When BaMnS3 (P63/mmc) is calculated with r2SCAN, the largest spin moment on one atom is 3.091 μB.